{"compound": "La3Pd4Zn4 (011)", "space_group": "Immm, #71", "method": "RPBE", "DFT-RPBE N2 dissociation barrier relative to the adsorbed molecule [eV]": 1.59, "RPBE energy barrier for dissociative chemisorption of N2(g) [eV]": 1.42, "RPBE energy of N2 fragments coadsorbed on neighboring sites [eV]": -0.67, "RPBE energy of the N2 dissociation transition state relative to the gas-phase molecule and clean surface [eV]": 1.42, "non-dissociative N2 adsorption energy with the RPBE functional [eV]": -0.17}
{"compound": "HoRuSi (101)", "space_group": "Pnma, #62", "method": "RPBE", "DFT-RPBE N2 dissociation barrier relative to the adsorbed molecule [eV]": 1.28, "RPBE energy barrier for dissociative chemisorption of N2(g) [eV]": 0.48, "RPBE energy of N2 fragments coadsorbed on neighboring sites [eV]": -0.80, "RPBE energy of the N2 dissociation transition state relative to the gas-phase molecule and clean surface [eV]": 0.48, "non-dissociative N2 adsorption energy with the RPBE functional [eV]": -0.80}